Calculated properties

When Ca$_2$Pt$_2$Pd$_2$P$_3$ [I$\bar{4}$m2] is calculated with vdW-DF3-opt2, the density of states within about 0.2 eV of the Fermi level is 0.410 states/eV per atom.